According to r2SCAN + SOC, NbOBr2Cl (C2) has a r²SCAN energy gap with spin-orbit interaction of 2.29 eV.

According to DFT-r2SCAN, orthorhombic SnPdLa$_2$ (No. 38) has a G of 21.6 GPa, an elastic modulus (E) of 57.9 GPa, a Poisson's ratio σ of 0.34, a calculated density of 7.11 g/cm^3, a B of 59.3 GPa and a universal anisotropic index of 0.50.

At the DFT-r2SCAN level, rhombohedral YHo$_3$Li$_4$S$_8$ (No. 166) shows an average Bader charge of Li of 0.91 e, an average Bader charge of Ho of 1.95 e, an average Bader charge of Y of 2.02 e and an average Bader charge of S of -1.44 e.

At the DFT-r2SCAN level, hexagonal Al$_6$Sc$_2$Y (No. 191) shows a wavelength of the reflectance dip of 530 nm and a reflectivity at the dip wavelength of 48 %.